Relaxed structures from a DFT study of the reaction O-SnCl3* + H2O → O-SnCl2(OH)* + HCl (co-reactant's ligand exchange; following O-H* + SnCl4 → O-SnCl3* + HCl; the grafted Sn is bonded to one O and two OH of the surface) on hydroxylated β-Ga2O3(010), with 5.8 terminal OH and 5.8 bridging OH per nm²

They can include metastable forms and reference structures, such as a clean host or a free molecule. Learned potentials proposed many of the starting structures, and made any amorphous part.

A slab (Cl3Ga48H31O88Sn), relaxed in r2SCAN+rVV10 with the first 64 atoms held:
171
Lattice="11.595 0 0 -2.9132 11.8541 0 0 0 30" pbc="T T F"
H 0.086 2.013 6
H 5.876 2.017 6.003
H 3.481 5.823 6.08
H 9.279 5.826 6.08
H 0.776 6.104 6.14
H 6.575 6.106 6.142
H 3.143 9.469 6.338
H 8.938 9.467 6.337
O 2.661 6.245 6.365
O 8.458 6.245 6.366
O -0.102 5.953 6.536
O 5.697 5.956 6.537
O 2.764 10.25 6.752
O 8.56 10.249 6.75
O -0.211 1.915 6.909
O 5.583 1.913 6.912
H -0.789 7.461 7.335
H 5.008 7.463 7.335
H 4.661 0.448 7.402
H 10.461 0.448 7.402
H -1.98 11.414 7.382
H 3.818 11.414 7.382
H 4.384 3.201 7.571
H 10.173 3.206 7.567
Ga 0.117 4.928 8.009
Ga 5.914 4.929 8.009
Ga 2.827 6.977 7.999
Ga 8.624 6.977 8
O 1.466 0.061 8.066
O 7.263 0.061 8.067
O -1.32 7.886 8.054
O 4.477 7.888 8.054
O 1.3 11.826 8.139
O 7.098 11.827 8.137
O 1.547 3.789 8.156
O 7.344 3.789 8.156
O 4.306 3.982 8.152
O 10.102 3.982 8.155
O 1.374 8.075 8.207
O 7.172 8.075 8.207
Ga 1.709 9.922 8.244
Ga 7.506 9.922 8.243
Ga 1.116 1.959 8.26
Ga 6.912 1.959 8.261
Ga 2.921 4.041 9.534
Ga 8.717 4.042 9.535
Ga 4.236 1.048 9.645
Ga 10.034 1.049 9.644
O 2.686 2.036 9.598
O 8.483 2.036 9.598
O 0.06 5.902 9.586
O 5.857 5.903 9.587
O 2.857 5.961 9.554
O 8.654 5.961 9.555
Ga -0.029 7.827 9.558
Ga 5.768 7.827 9.558
O 0.17 9.835 9.603
O 5.967 9.835 9.604
Ga -1.381 10.825 9.586
Ga 4.416 10.825 9.586
O 2.834 9.941 9.747
O 8.632 9.941 9.747
O 0.026 1.931 9.768
O 5.823 1.93 9.769
O 4.154 3.983 11.05
O -1.291 7.884 11.038
O 4.507 7.877 11.044
O 1.54 3.849 11.133
O 7.338 3.851 11.136
O 9.943 3.979 11.055
Ga -0.041 4.839 11.071
Ga 5.767 4.85 11.088
Ga 2.895 7.008 11.06
Ga 8.699 7.003 11.071
O 1.329 8.017 11.136
O 7.128 8.01 11.136
O 10.07 0.047 11.186
O 4.275 0.051 11.189
Ga 1.326 1.871 11.221
Ga 7.126 1.872 11.217
Ga 1.546 9.995 11.21
Ga 7.347 9.993 11.211
O -1.401 11.819 11.154
O 4.393 11.814 11.156
Ga 2.983 4.045 12.554
Ga 8.776 4.047 12.581
O 0.042 5.901 12.573
O 5.839 5.892 12.61
O 2.813 5.964 12.575
O 8.615 5.966 12.588
Ga -0.128 7.824 12.565
Ga 5.682 7.808 12.56
O 0.091 9.815 12.641
O 5.892 9.792 12.646
Ga 4.35 1.069 12.729
Ga 10.147 1.063 12.732
O 0.169 1.919 12.743
O 5.966 1.926 12.744
O 2.775 2.066 12.664
O 8.568 2.054 12.65
O 2.705 9.938 12.743
O 8.509 9.945 12.739
Ga -1.479 10.822 12.713
Ga 4.322 10.802 12.705
O 4.271 4.023 14.024
O 10.057 3.999 14.03
O -1.414 7.871 14.013
O 4.394 7.851 14.035
Ga 0.042 4.888 14.094
Ga 2.791 7 14.085
Ga 8.614 6.957 14.134
O 1.234 7.966 14.138
O 7.061 7.956 14.144
O 10.065 0.021 14.246
Ga 7.226 1.882 14.231
O 1.606 3.899 14.165
O 7.433 3.911 14.171
Ga 5.874 4.883 14.154
Ga 1.433 9.974 14.224
Ga 7.253 9.962 14.23
O 4.277 0.053 14.263
Ga 1.399 1.893 14.268
O -1.426 11.833 14.267
O 4.366 11.807 14.256
Ga 3.133 4.02 15.482
Ga 5.57 7.842 15.492
Ga -0.305 7.863 15.531
O 5.833 2.038 15.626
O 8.587 2.127 15.601
Ga 8.958 3.985 15.579
O 2.773 5.901 15.592
O 0.093 5.966 15.594
O 0.05 9.71 15.584
O 5.829 9.676 15.603
O 0.031 1.949 15.66
O 2.803 2.188 15.654
O 8.668 5.898 15.66
O 5.843 5.951 15.662
O 2.742 9.855 15.725
O 8.547 9.895 15.73
Ga 10.015 1.005 15.82
Ga 4.243 1.056 15.822
Ga -1.402 10.808 15.818
Ga 4.38 10.788 15.806
H -0.087 2.757 16.205
H -0.366 5.477 16.32
H 3.177 6.386 16.341
H 9.162 6.407 16.368
H 6.277 2.254 16.461
H 2.207 10.229 16.458
H 8.009 10.265 16.47
O 10.383 4.02 16.832
O -1.317 7.512 17.03
O 4.16 4.254 17.114
O 4.401 7.389 17.068
O 4.474 0.058 17.306
O 7.309 11.818 17.278
O -1.206 11.565 17.434
O 4.5 11.582 17.413
H -1.729 8.257 17.475
H 0.889 0.121 17.739
Sn 5.641 5.696 17.673
H 0.685 11.749 17.701
H 6.446 11.681 17.705
Cl 7.26 3.895 17.842
H 10.101 4.047 17.751
H 4.285 8.052 17.76
H 3.627 11.821 17.754
H 3.877 3.747 17.885
Cl 7.211 7.478 18.065
Cl 4.725 5.579 19.832

A slab (Cl3Ga48H33O89Sn), relaxed in r2SCAN+rVV10 with the first 64 atoms held:
174
Lattice="11.595 0 0 -2.9132 11.8541 0 0 0 30" pbc="T T F"
H 0.086 2.013 6
H 5.876 2.017 6.003
H 3.481 5.823 6.08
H 9.279 5.826 6.08
H 0.776 6.104 6.14
H 6.575 6.106 6.142
H 3.143 9.469 6.338
H 8.938 9.467 6.337
O 2.661 6.245 6.365
O 8.458 6.245 6.366
O -0.102 5.953 6.536
O 5.697 5.956 6.537
O 2.764 10.25 6.752
O 8.56 10.249 6.75
O -0.211 1.915 6.909
O 5.583 1.913 6.912
H -0.789 7.461 7.335
H 5.008 7.463 7.335
H 4.661 0.448 7.402
H 10.461 0.448 7.402
H -1.98 11.414 7.382
H 3.818 11.414 7.382
H 4.384 3.201 7.571
H 10.173 3.206 7.567
Ga 0.117 4.928 8.009
Ga 5.914 4.929 8.009
Ga 2.827 6.977 7.999
Ga 8.624 6.977 8
O 1.466 0.061 8.066
O 7.263 0.061 8.067
O -1.32 7.886 8.054
O 4.477 7.888 8.054
O 1.3 11.826 8.139
O 7.098 11.827 8.137
O 1.547 3.789 8.156
O 7.344 3.789 8.156
O 4.306 3.982 8.152
O 10.102 3.982 8.155
O 1.374 8.075 8.207
O 7.172 8.075 8.207
Ga 1.709 9.922 8.244
Ga 7.506 9.922 8.243
Ga 1.116 1.959 8.26
Ga 6.912 1.959 8.261
Ga 2.921 4.041 9.534
Ga 8.717 4.042 9.535
Ga 4.236 1.048 9.645
Ga 10.034 1.049 9.644
O 2.686 2.036 9.598
O 8.483 2.036 9.598
O 0.06 5.902 9.586
O 5.857 5.903 9.587
O 2.857 5.961 9.554
O 8.654 5.961 9.555
Ga -0.029 7.827 9.558
Ga 5.768 7.827 9.558
O 0.17 9.835 9.603
O 5.967 9.835 9.604
Ga -1.381 10.825 9.586
Ga 4.416 10.825 9.586
O 2.834 9.941 9.747
O 8.632 9.941 9.747
O 0.026 1.931 9.768
O 5.823 1.93 9.769
O 4.154 3.983 11.049
O -1.292 7.884 11.038
O 4.507 7.878 11.044
O 1.541 3.849 11.133
O 7.339 3.85 11.136
O 9.943 3.978 11.056
Ga -0.041 4.838 11.071
Ga 5.767 4.849 11.086
Ga 2.895 7.01 11.06
Ga 8.699 7.001 11.073
O 1.328 8.017 11.136
O 7.128 8.01 11.137
O 10.071 0.046 11.185
O 4.274 0.051 11.189
Ga 1.327 1.872 11.221
Ga 7.127 1.873 11.216
Ga 1.544 9.995 11.208
Ga 7.348 9.991 11.212
O -1.401 11.819 11.154
O 4.394 11.814 11.156
O 8.57 2.049 12.65
Ga 2.985 4.048 12.554
Ga 8.779 4.046 12.584
O 0.038 5.9 12.573
O 5.841 5.891 12.607
O 2.811 5.966 12.575
O 8.616 5.966 12.593
Ga -0.13 7.822 12.566
Ga 5.682 7.807 12.562
O 0.09 9.817 12.641
O 5.891 9.793 12.649
Ga 4.351 1.069 12.73
Ga 10.15 1.06 12.729
O 0.17 1.919 12.743
O 5.969 1.921 12.743
O 2.776 2.067 12.665
O 2.704 9.942 12.741
O 8.509 9.944 12.74
Ga -1.481 10.823 12.712
Ga 4.322 10.802 12.702
O 4.271 4.026 14.023
O 10.056 3.992 14.035
O -1.414 7.875 14.016
O 4.392 7.853 14.031
Ga 0.039 4.886 14.093
Ga 5.879 4.88 14.15
Ga 2.788 7 14.088
Ga 8.613 6.96 14.138
O 1.231 7.965 14.132
O 7.059 7.959 14.148
O 10.067 0.016 14.244
Ga 7.23 1.884 14.23
O 1.607 3.904 14.164
O 7.437 3.905 14.169
Ga 1.428 9.976 14.217
Ga 7.253 9.955 14.232
O 4.278 0.054 14.267
Ga 1.404 1.896 14.266
O -1.425 11.833 14.267
O 4.366 11.804 14.26
Ga 3.132 4.03 15.482
Ga 5.551 7.831 15.5
Ga -0.299 7.863 15.531
O 5.836 2.031 15.616
O 8.589 2.119 15.602
Ga 8.955 3.984 15.588
O 2.783 5.914 15.601
O 0.099 5.966 15.59
O 0.056 9.712 15.588
O 5.833 9.671 15.617
O 0.04 1.949 15.662
O 2.801 2.195 15.651
O 5.881 5.942 15.653
O 8.683 5.899 15.66
O 2.75 9.829 15.702
O 8.553 9.896 15.73
Ga 10.026 1.009 15.809
Ga 4.239 1.064 15.822
Ga -1.396 10.81 15.819
Ga 4.378 10.772 15.791
H -0.088 2.759 16.203
H -0.355 5.481 16.32
H 3.224 6.403 16.334
H 6.235 2.356 16.44
H 9.171 6.408 16.372
H 2.22 10.145 16.46
H 8.014 10.237 16.479
O 10.391 4.011 16.829
O -1.303 7.511 17.033
O 4.172 4.242 17.105
O 4.434 7.371 17.065
O 4.501 0.094 17.318
O 7.292 11.841 17.286
O -1.192 11.572 17.431
H -1.697 8.254 17.498
O 4.425 11.503 17.454
H 6.464 0.007 17.686
H 0.917 0.162 17.725
Sn 5.631 5.709 17.667
H 6.43 11.746 17.718
H 0.723 11.769 17.727
Cl 7.261 3.889 17.802
H 10.116 4.037 17.751
H 4.343 8.082 17.783
H 3.873 3.757 17.884
Cl 7.259 7.436 18.135
H 4.46 10.089 18.48
O 4.38 9.197 18.893
H 5.211 9.04 19.355
Cl 4.755 5.521 19.839

A slab (Cl3Ga48H33O89Sn), relaxed in r2SCAN+rVV10 with the first 64 atoms held:
174
Lattice="11.595 0 0 -2.9132 11.8541 0 0 0 30" pbc="T T F"
H 0.086 2.013 6
H 5.876 2.017 6.003
H 3.481 5.823 6.08
H 9.279 5.826 6.08
H 0.776 6.104 6.14
H 6.575 6.106 6.142
H 3.143 9.469 6.338
H 8.938 9.467 6.337
O 2.661 6.245 6.365
O 8.458 6.245 6.366
O -0.102 5.953 6.536
O 5.697 5.956 6.537
O 2.764 10.25 6.752
O 8.56 10.249 6.75
O -0.211 1.915 6.909
O 5.583 1.913 6.912
H -0.789 7.461 7.335
H 5.008 7.463 7.335
H 4.661 0.448 7.402
H 10.461 0.448 7.402
H -1.98 11.414 7.382
H 3.818 11.414 7.382
H 4.384 3.201 7.571
H 10.173 3.206 7.567
Ga 0.117 4.928 8.009
Ga 5.914 4.929 8.009
Ga 2.827 6.977 7.999
Ga 8.624 6.977 8
O 1.466 0.061 8.066
O 7.263 0.061 8.067
O -1.32 7.886 8.054
O 4.477 7.888 8.054
O 1.3 11.826 8.139
O 7.098 11.827 8.137
O 1.547 3.789 8.156
O 7.344 3.789 8.156
O 4.306 3.982 8.152
O 10.102 3.982 8.155
O 1.374 8.075 8.207
O 7.172 8.075 8.207
Ga 1.709 9.922 8.244
Ga 7.506 9.922 8.243
Ga 1.116 1.959 8.26
Ga 6.912 1.959 8.261
Ga 2.921 4.041 9.534
Ga 8.717 4.042 9.535
Ga 4.236 1.048 9.645
Ga 10.034 1.049 9.644
O 2.686 2.036 9.598
O 8.483 2.036 9.598
O 0.06 5.902 9.586
O 5.857 5.903 9.587
O 2.857 5.961 9.554
O 8.654 5.961 9.555
Ga -0.029 7.827 9.558
Ga 5.768 7.827 9.558
O 0.17 9.835 9.603
O 5.967 9.835 9.604
Ga -1.381 10.825 9.586
Ga 4.416 10.825 9.586
O 2.834 9.941 9.747
O 8.632 9.941 9.747
O 0.026 1.931 9.768
O 5.823 1.93 9.769
O -1.292 7.885 11.038
O 4.507 7.879 11.044
O 1.54 3.849 11.134
O 7.337 3.85 11.137
O 4.152 3.983 11.052
O 9.942 3.978 11.056
Ga -0.041 4.838 11.072
Ga 5.765 4.849 11.087
Ga 2.896 7.009 11.059
Ga 8.699 7.003 11.072
O 1.329 8.017 11.136
O 7.128 8.01 11.136
O 10.071 0.048 11.185
O 4.275 0.05 11.19
Ga 1.327 1.873 11.221
Ga 7.126 1.873 11.217
Ga 1.546 9.995 11.207
Ga 7.346 9.992 11.21
O -1.399 11.82 11.152
O 4.393 11.814 11.156
Ga 2.983 4.047 12.561
Ga 8.776 4.047 12.582
O 0.039 5.9 12.574
O 5.842 5.892 12.606
O 2.814 5.967 12.574
O 8.617 5.966 12.59
Ga -0.129 7.821 12.565
Ga 5.683 7.808 12.562
O 0.09 9.817 12.641
O 5.892 9.794 12.644
Ga 4.35 1.067 12.732
Ga 10.149 1.063 12.73
O 0.171 1.917 12.744
O 5.967 1.921 12.747
O 2.776 2.063 12.663
O 8.568 2.052 12.65
O 2.705 9.94 12.741
O 8.509 9.946 12.737
Ga -1.481 10.824 12.708
Ga 4.323 10.802 12.704
O 4.269 4.023 14.026
O 10.058 3.992 14.03
O -1.414 7.88 14.015
O 4.4 7.856 14.036
Ga 0.045 4.884 14.094
Ga 2.797 7.005 14.084
Ga 8.616 6.96 14.134
O 1.233 7.964 14.133
O 7.065 7.961 14.141
O 10.066 0.02 14.244
Ga 7.231 1.881 14.231
O 1.609 3.899 14.165
O 7.431 3.907 14.173
Ga 5.872 4.883 14.151
Ga 1.428 9.969 14.213
Ga 7.252 9.962 14.226
O 4.283 0.048 14.272
Ga 1.405 1.898 14.267
O -1.421 11.832 14.264
O 4.363 11.804 14.258
Ga 3.146 4.028 15.504
Ga 5.578 7.842 15.5
Ga -0.303 7.859 15.531
O 5.841 2.025 15.634
O 8.59 2.122 15.6
O 2.806 2.189 15.642
Ga 8.96 3.981 15.579
O 2.762 5.909 15.585
O 0.088 5.964 15.592
O 5.847 5.958 15.65
O 0.064 9.709 15.594
O 5.831 9.678 15.602
O 0.041 1.938 15.669
O 8.674 5.894 15.654
O 2.755 9.828 15.702
O 8.545 9.896 15.729
Ga 10.019 1.003 15.819
Ga 4.245 1.064 15.815
Ga -1.404 10.796 15.803
Ga 4.383 10.785 15.804
H -0.077 2.747 16.212
H -0.366 5.475 16.32
H 3.146 6.394 16.345
H 9.155 6.401 16.369
H 6.269 2.3 16.461
H 2.218 10.086 16.471
H 8.011 10.268 16.471
O 10.385 4.013 16.829
O -1.311 7.519 17.034
O 4.14 4.277 17.117
O 4.381 7.39 17.065
O 7.302 11.811 17.274
O 4.404 0.174 17.393
O -1.168 11.514 17.434
O 4.47 11.544 17.43
H -1.723 8.265 17.478
H 0.58 11.744 17.637
H 0.991 0.178 17.738
Sn 5.6 5.678 17.656
H 6.442 11.673 17.704
H 4.047 3.564 17.824
Cl 7.253 3.887 17.83
H 10.11 4.037 17.75
H 4.3 8.046 17.769
H 3.594 11.795 17.751
Cl 7.192 7.478 17.998
H 4.266 1.543 18.547
O 3.998 2.415 18.913
H 4.581 2.62 19.65
Cl 4.809 5.616 19.87

A slab (Cl3Ga48H33O89Sn), relaxed in r2SCAN+rVV10 with the first 64 atoms held:
174
Lattice="11.595 0 0 -2.9132 11.8541 0 0 0 30" pbc="T T F"
H 0.086 2.013 6
H 5.876 2.017 6.003
H 3.481 5.823 6.08
H 9.279 5.826 6.08
H 0.776 6.104 6.14
H 6.575 6.106 6.142
H 3.143 9.469 6.338
H 8.938 9.467 6.337
O 2.661 6.245 6.365
O 8.458 6.245 6.366
O -0.102 5.953 6.536
O 5.697 5.956 6.537
O 2.764 10.25 6.752
O 8.56 10.249 6.75
O -0.211 1.915 6.909
O 5.583 1.913 6.912
H -0.789 7.461 7.335
H 5.008 7.463 7.335
H 4.661 0.448 7.402
H 10.461 0.448 7.402
H -1.98 11.414 7.382
H 3.818 11.414 7.382
H 4.384 3.201 7.571
H 10.173 3.206 7.567
Ga 0.117 4.928 8.009
Ga 5.914 4.929 8.009
Ga 2.827 6.977 7.999
Ga 8.624 6.977 8
O 1.466 0.061 8.066
O 7.263 0.061 8.067
O -1.32 7.886 8.054
O 4.477 7.888 8.054
O 1.3 11.826 8.139
O 7.098 11.827 8.137
O 1.547 3.789 8.156
O 7.344 3.789 8.156
O 4.306 3.982 8.152
O 10.102 3.982 8.155
O 1.374 8.075 8.207
O 7.172 8.075 8.207
Ga 1.709 9.922 8.244
Ga 7.506 9.922 8.243
Ga 1.116 1.959 8.26
Ga 6.912 1.959 8.261
Ga 2.921 4.041 9.534
Ga 8.717 4.042 9.535
Ga 4.236 1.048 9.645
Ga 10.034 1.049 9.644
O 2.686 2.036 9.598
O 8.483 2.036 9.598
O 0.06 5.902 9.586
O 5.857 5.903 9.587
O 2.857 5.961 9.554
O 8.654 5.961 9.555
Ga -0.029 7.827 9.558
Ga 5.768 7.827 9.558
O 0.17 9.835 9.603
O 5.967 9.835 9.604
Ga -1.381 10.825 9.586
Ga 4.416 10.825 9.586
O 2.834 9.941 9.747
O 8.632 9.941 9.747
O 0.026 1.931 9.768
O 5.823 1.93 9.769
O 4.153 3.98 11.049
O -1.291 7.885 11.038
O 4.507 7.879 11.043
O 1.54 3.847 11.132
O 7.339 3.85 11.136
O 9.943 3.979 11.056
Ga -0.04 4.839 11.072
Ga 5.766 4.846 11.085
Ga 2.896 7.01 11.059
Ga 8.699 7.003 11.072
O 1.329 8.019 11.138
O 7.127 8.01 11.135
O 10.07 0.047 11.186
O 4.276 0.052 11.191
Ga 1.327 1.87 11.22
Ga 7.128 1.873 11.216
Ga 1.544 9.996 11.211
Ga 7.346 9.992 11.207
O -1.4 11.817 11.156
O 4.393 11.814 11.156
O 8.571 2.05 12.65
Ga 2.984 4.047 12.555
Ga 8.778 4.05 12.582
O 0.042 5.9 12.573
O 5.837 5.886 12.605
O 2.812 5.965 12.571
O 8.617 5.97 12.591
Ga -0.129 7.823 12.568
Ga 5.682 7.803 12.56
O 0.089 9.819 12.646
O 5.888 9.796 12.645
Ga 4.353 1.067 12.733
Ga 10.151 1.06 12.733
O 0.174 1.911 12.743
O 5.971 1.92 12.745
O 2.777 2.062 12.665
O 2.7 9.948 12.747
O 8.506 9.947 12.734
Ga -1.482 10.824 12.718
Ga 4.319 10.804 12.704
O 4.273 4.018 14.023
O 10.055 3.996 14.031
O -1.411 7.872 14.016
O 4.387 7.854 14.024
Ga 0.042 4.882 14.092
Ga 2.786 6.997 14.084
Ga 8.611 6.967 14.136
O 1.232 7.971 14.14
O 7.049 7.952 14.132
Ga 7.237 1.886 14.228
O 1.613 3.903 14.156
O 7.439 3.91 14.166
Ga 5.877 4.878 14.151
Ga 1.427 9.98 14.225
Ga 7.24 9.957 14.215
O 10.067 0.02 14.254
O 4.278 0.059 14.277
Ga 1.414 1.893 14.263
O -1.432 11.826 14.281
O 4.364 11.806 14.262
Ga 3.133 4.025 15.482
Ga 5.545 7.832 15.493
Ga -0.299 7.862 15.534
O 0.036 1.993 15.633
O 5.846 2.06 15.622
O 8.589 2.119 15.603
O 2.807 2.187 15.65
Ga 8.955 3.985 15.582
O 2.776 5.905 15.591
O 0.094 5.962 15.589
O 0.058 9.715 15.599
O 5.836 9.67 15.605
O 5.869 5.944 15.652
O 8.676 5.902 15.657
O 2.762 9.843 15.711
O 8.565 9.835 15.675
Ga 10.05 1.027 15.811
Ga 4.263 1.075 15.827
Ga -1.408 10.8 15.833
Ga 4.392 10.785 15.801
H -0.072 2.786 16.201
H -0.363 5.479 16.319
H 3.227 6.399 16.318
H 9.156 6.405 16.374
H 6.286 2.298 16.454
H 8.027 9.992 16.471
H 2.216 10.067 16.485
O 10.375 4.021 16.837
O 4.4 7.366 17.039
O -1.292 7.51 17.042
O 4.161 4.253 17.113
O 10.037 0.066 17.336
O 4.297 0.131 17.362
O 4.328 11.552 17.447
H -1.645 8.252 17.538
O -1.582 11.534 17.458
H 10.921 0.084 17.738
Sn 5.618 5.726 17.666
H 4.194 8.073 17.728
H 5.233 11.812 17.704
H 5.179 0.164 17.761
Cl 7.25 3.918 17.836
H 10.09 4.051 17.755
H -0.713 11.73 17.837
H 3.87 3.755 17.887
Cl 7.22 7.487 18.08
H 4.08 10.128 18.433
O 3.844 9.23 18.769
H 4.35 9.095 19.576
Cl 4.727 5.593 19.841

A slab (Cl3Ga48H33O89Sn), relaxed in r2SCAN+rVV10 with the first 64 atoms held:
174
Lattice="11.595 0 0 -2.9132 11.8541 0 0 0 30" pbc="T T F"
H 0.086 2.013 6
H 5.876 2.017 6.003
H 3.481 5.823 6.08
H 9.279 5.826 6.08
H 0.776 6.104 6.14
H 6.575 6.106 6.142
H 3.143 9.469 6.338
H 8.938 9.467 6.337
O 2.661 6.245 6.366
O 8.458 6.245 6.366
O -0.102 5.953 6.536
O 5.697 5.956 6.538
O 8.56 10.249 6.75
O 2.764 10.25 6.752
O -0.211 1.915 6.909
O 5.583 1.913 6.912
H -0.789 7.461 7.334
H 5.008 7.463 7.335
H 4.661 0.448 7.402
H 10.461 0.448 7.402
H -1.98 11.414 7.382
H 3.818 11.414 7.382
H 4.384 3.201 7.571
H 10.173 3.206 7.567
Ga 0.117 4.928 8.009
Ga 5.914 4.929 8.009
Ga 2.827 6.977 7.999
Ga 8.624 6.977 8
O 1.466 0.061 8.066
O 7.262 0.062 8.067
O -1.32 7.886 8.054
O 4.476 7.888 8.054
O 1.3 11.826 8.138
O 7.098 11.827 8.137
O 1.547 3.789 8.156
O 7.344 3.789 8.156
O 4.306 3.982 8.152
O 10.102 3.982 8.155
O 1.374 8.075 8.206
O 7.172 8.075 8.206
Ga 1.709 9.922 8.244
Ga 7.506 9.922 8.244
Ga 1.116 1.959 8.26
Ga 6.912 1.959 8.261
Ga 2.921 4.041 9.534
Ga 8.717 4.042 9.535
Ga 4.236 1.048 9.644
Ga 10.034 1.049 9.644
O 2.686 2.036 9.598
O 8.483 2.036 9.598
O 0.06 5.902 9.586
O 5.857 5.903 9.587
O 2.857 5.961 9.554
O 8.654 5.961 9.554
Ga -0.03 7.827 9.558
Ga 5.768 7.827 9.558
O 0.17 9.834 9.603
O 5.967 9.835 9.604
Ga -1.381 10.825 9.586
Ga 4.416 10.825 9.586
O 2.834 9.941 9.747
O 8.632 9.941 9.747
O 0.026 1.931 9.768
O 5.823 1.93 9.769
O -1.294 7.889 11.034
O 4.507 7.869 11.045
O 1.543 3.852 11.137
O 7.337 3.852 11.136
O 4.147 3.989 11.069
O 9.941 3.977 11.057
Ga -0.039 4.833 11.066
Ga 5.762 4.851 11.093
Ga 2.893 7.002 11.065
Ga 8.7 7.003 11.069
O 1.328 8.015 11.133
O 7.126 8.004 11.134
O 10.069 0.047 11.185
O 4.279 0.051 11.187
Ga 1.33 1.879 11.217
Ga 7.124 1.874 11.217
Ga 1.548 9.994 11.207
Ga 7.345 9.99 11.207
O -1.398 11.823 11.15
O 4.392 11.816 11.155
Ga 8.769 4.048 12.58
Ga 2.989 4.053 12.597
O 0.032 5.906 12.562
O 5.83 5.877 12.625
O 2.804 5.971 12.588
O 8.614 5.966 12.588
Ga -0.126 7.827 12.557
Ga 5.683 7.797 12.558
O 0.096 9.816 12.634
O 5.894 9.786 12.639
Ga 4.352 1.072 12.725
Ga 10.15 1.064 12.728
O 0.169 1.922 12.736
O 5.964 1.939 12.747
O 2.777 2.069 12.661
O 8.568 2.054 12.653
O 2.714 9.928 12.734
O 8.514 9.939 12.726
Ga -1.476 10.818 12.702
Ga 4.327 10.797 12.699
O 10.047 4.002 14.036
O -1.412 7.883 14.006
O 4.401 7.857 14.036
O 4.208 4.055 14.112
Ga 0.033 4.89 14.074
Ga 2.798 7.003 14.101
Ga 8.62 6.961 14.129
O 1.237 7.973 14.135
O 7.07 7.959 14.131
O 4.299 0.043 14.248
O 10.067 0.007 14.234
Ga 1.416 1.889 14.244
Ga 7.235 1.878 14.232
O 1.587 3.901 14.172
O 7.419 3.91 14.185
Ga 5.835 4.864 14.176
Ga 1.445 9.976 14.214
Ga 7.262 9.954 14.213
O -1.43 11.829 14.253
O 4.375 11.802 14.25
Ga 5.584 7.846 15.483
Ga -0.291 7.887 15.514
O 0.022 1.943 15.645
O 5.86 2.012 15.63
O 2.823 2.141 15.605
O 8.611 2.121 15.597
Ga 3.024 4.039 15.609
Ga 8.934 3.988 15.576
O 0.086 5.978 15.574
O 2.773 5.958 15.635
O 0.059 9.731 15.582
O 5.849 9.679 15.602
O 8.695 5.906 15.658
O 5.903 5.972 15.658
O 2.753 9.847 15.719
O 8.565 9.877 15.712
Ga 4.265 1.046 15.807
Ga 10.017 0.972 15.813
Ga -1.398 10.821 15.812
Ga 4.389 10.78 15.799
H -0.214 2.796 16.064
H -0.451 5.557 16.279
H 3.204 6.445 16.366
H 9.171 6.419 16.373
H 6.275 2.275 16.466
H 2.217 10.224 16.451
H 8.021 10.206 16.462
O 10.398 4.034 16.844
O -1.273 7.516 17.03
O 4.292 4.229 17.11
O 4.467 7.407 17.085
H 1.548 2.826 17.212
H 0.733 4.149 17.23
O 4.48 0.034 17.289
O 1.641 3.794 17.258
O 7.326 11.82 17.292
O -1.269 11.627 17.415
O 4.525 11.561 17.411
H -1.675 8.253 17.498
H 0.765 0.004 17.746
H 10.062 3.971 17.744
Sn 5.706 5.696 17.661
H 0.702 11.742 17.707
H 6.461 11.672 17.711
Cl 7.354 3.897 17.817
H 4.377 8.074 17.778
H 3.659 11.825 17.751
H 3.829 3.988 17.925
Cl 7.282 7.457 18.112
Cl 4.777 5.564 19.821
